r²SCAN gives Ti₃MoSi₂ [No. 65] an electronic density of states near the Fermi level (within about 0.2 eV) of 0.801 states/eV per atom.
vdW-DF-cx gives La₂NiAg [No. 123] an electronic density of states near the Fermi level (within about 0.2 eV) of 1.145 states/eV per atom and an average Fermi velocity of 3.534 10⁵ m/s.
MS0 predicts that Zr4RuCu [Cmmm] has an electronic density of states near the Fermi level (within about 0.2 eV) of 0.606 states/eV per atom.
MS-PBEl predicts that Heusler ScCu₂In [No. 225] ((001) plane strained biaxially by +1%) has an electronic density of states near the Fermi level (within about 0.2 eV) of 0.361 states/eV per atom, an average Fermi velocity of 6.241 10⁵ m/s, a total energy per atom referenced to zero strain of 0.734 meV per atom and an average in-plane normal stress (+ tensile, − compressive) of 1.340 GPa.
HSE12 predicts that HfTaAl2 [P4/mmm] has an electronic density of states near the Fermi level (within about 0.2 eV) of 0.374 states/eV per atom.
SOGGA predicts that YScNi₄Ga₂ [No. 187] has an electronic density of states near the Fermi level (within about 0.2 eV) of 0.630 states/eV per atom.
HSE gives NiPdGaAl [No. 216] an electronic density of states near the Fermi level (within about 0.2 eV) of 0.283 states/eV per atom and an average Fermi velocity of 11.19 10⁵ m/s.
AM05 predicts that Pd₂NiSn [No. 225] has an electronic density of states near the Fermi level (within about 0.2 eV) of 0.607 states/eV per atom and an average Fermi velocity of 5.696 10⁵ m/s.
GGA-PBEsol predicts that EuAgSeF [No. 129] (+1% [110] uniaxial strain) has an electronic density of states near the Fermi level (within about 0.2 eV) of 2.575 states/eV per atom, a spin polarisation in the vicinity of the Fermi level of 98.76 %, a largest atomic spin magnetic moment of 6.714 μ_B, a total energy per atom referenced to zero strain of 0.467 meV per atom and an applied uniaxial stress (σ > 0 for tension) of 0.757 GPa.
r2SCAN+SOC predicts that Ni2AuSn2 [P3m1] (at 3 GPa) has an electronic density of states near the Fermi level (within about 0.2 eV) of 0.374 states/eV per atom.
LDA predicts that Co₈Sn [No. 139] has an electronic density of states near the Fermi level (within about 0.2 eV) of 1.089 states/eV per atom, a spin polarisation in the vicinity of the Fermi level of -55.63 % and a largest atomic spin magnetic moment of 1.410 μ_B.
vdW-DF2 predicts that TiTaSnSe₆ [No. 156] has an electronic density of states near the Fermi level (within about 0.2 eV) of 0.447 states/eV per atom.
HSE predicts that VCrPt₄ [No. 47] ([010] axis strained by +3%, remaining dimensions unchanged) has an electronic density of states near the Fermi level (within about 0.2 eV) of 0.505 states/eV per atom and a spin polarisation in the vicinity of the Fermi level of 22.22 %.
HSE predicts that VMn₂ [No. 139] has an electronic density of states near the Fermi level (within about 0.2 eV) of 0.768 states/eV per atom, an average Fermi velocity of 3.910 10⁵ m/s, an arithmetic mean of the Voigt and Reuss shear moduli of 154.8 GPa, an E_Hill of 387.7 GPa, an elastic stiffness constant C11 of 505.6 GPa and an elastic stiffness constant C12 of 127.7 GPa.
MN15-L gives K2NiF4-type Ba₂RuO₄ an electronic density of states near the Fermi level (within about 0.2 eV) of 0.539 states/eV per atom.
HSE predicts that Ti₄RuPd [No. 123] ((001) plane strained biaxially by -1%) (remark: doubtful: the average over energy may be far from the value at the Fermi level itself, and can even change the other way) has an electronic density of states near the Fermi level (within about 0.2 eV) of 0.531 states/eV per atom.
r²SCAN gives Ti₂TaB₆ [No. 191] an electronic density of states near the Fermi level (within about 0.2 eV) of 0.210 states/eV per atom.
r2SCAN-L gives ZrGaZn2 [I4/mmm] an electronic density of states near the Fermi level (within about 0.2 eV) of 0.577 states/eV per atom and an average Fermi velocity of 5.311 10⁵ m/s.
WC gives NbPt₃ [No. 194] an electronic density of states near the Fermi level (within about 0.2 eV) of 0.647 states/eV per atom.
r²SCAN predicts that CuAg₈ [No. 139] (remark: doubtful) has an electronic density of states near the Fermi level (within about 0.2 eV) of 0.245 states/eV per atom.
GGA-PBEsol gives Zr₅Mo [No. 12] ((001) plane strained biaxially by +1.2%) an electronic density of states near the Fermi level (within about 0.2 eV) of 1.327 states/eV per atom, a total energy per atom referenced to zero strain of 3.112 meV per atom and an average in-plane normal stress (+ tensile, − compressive) of 1.946 GPa.
r²SCAN predicts that La₂Cu₂In [No. 71] has an electronic density of states near the Fermi level (within about 0.2 eV) of 0.753 states/eV per atom, an arithmetic mean of the Voigt and Reuss shear moduli of 17.78 GPa, an E_Hill of 48.66 GPa, a Poisson's ratio (Voigt–Reuss–Hill average) of 0.368, a longitudinal acoustic velocity (polycrystalline average) of 3.435 km s⁻¹ and a transverse wave speed c_T in a polycrystalline solid of 1.569 km s⁻¹.
LDA gives MoTiSiGe₃ [No. 5] an electronic density of states near the Fermi level (within about 0.2 eV) of 0.458 states/eV per atom.
r²SCAN predicts that HfZrGe2 [R-3m] (on the lattice of HfTiGe2) has an electronic density of states near the Fermi level (within about 0.2 eV) of 0.201 states/eV per atom, an average Fermi velocity of 5.299 10⁵ m/s, an orientationally averaged unscreened plasma frequency of 2.900 eV, a free-carrier plasma energy in the ab plane of 2.796 eV, a c-axis Drude plasma frequency of 3.099 eV and a direction-averaged ρλ of 34.44 10⁻¹⁶ Ω m².
vdW-DF2 predicts that CuAl₄ [No. 166] has an electronic density of states near the Fermi level (within about 0.2 eV) of 0.399 states/eV per atom.
r²SCAN gives WNb [No. 11] (in the TaNb lattice) an electronic density of states near the Fermi level (within about 0.2 eV) of 0.813 states/eV per atom, an average Fermi velocity of 5.274 10⁵ m/s, an orientationally averaged unscreened plasma frequency of 7.011 eV and a direction-averaged ρλ of 7.401 10⁻¹⁶ Ω m².
LDA predicts that In₅NAs₄ [No. 160] has an electronic density of states near the Fermi level (within about 0.2 eV) of 0.095 states/eV per atom.
LDA gives Sc₂SeTe₂ [No. 166] (under +2.25% shear between [11̄00] and [112̄0]) an electronic density of states near the Fermi level (within about 0.2 eV) of 0.065 states/eV per atom, a total energy per atom referenced to zero strain of 1.465 meV per atom and a τ of 0.804 GPa.
LDA gives 1T-tantalum disulfide [No. 164] ((0001) plane strained biaxially by +2.4%) an electronic density of states near the Fermi level (within about 0.2 eV) of 0.550 states/eV per atom, an average Fermi velocity of 4.961 10⁵ m/s, a total energy per atom referenced to zero strain of 13.02 meV per atom and an average in-plane normal stress (+ tensile, − compressive) of 4.713 GPa.
HSE03 predicts that ordered Ti₂Se₀.₅S₀.₅ [No. 187] (remark: doubtful: the average over energy may be far from the value at the Fermi level itself, and can even change the other way) has an electronic density of states near the Fermi level (within about 0.2 eV) of 0.497 states/eV per atom.
GGA-PBEsol gives VW [No. 38] (remark: doubtful) an electronic density of states near the Fermi level (within about 0.2 eV) of 0.905 states/eV per atom.
rVV10 predicts that ZrVS₃Te [No. 156] has an electronic density of states near the Fermi level (within about 0.2 eV) of 0.612 states/eV per atom, a spin polarisation in the vicinity of the Fermi level of 65.47 % and a largest atomic spin magnetic moment of 1.245 μ_B.